DFT results

According to r2SCAN on HSE06 geometries, the C_Si–N_C complex in 4H-SiC [P6_3mc, No. 186] (4H polytype, charge 0, spin 1/2, on the hexagonal site of C and the quasi-cubic site of Si, about Cs symmetry, nucleus: C with 4 Si at 1.88 to 1.90 Å, 4.41 Å from the atom with the most spin) has a net spin on the atom (in its Voronoi cell) of 0.018 electrons.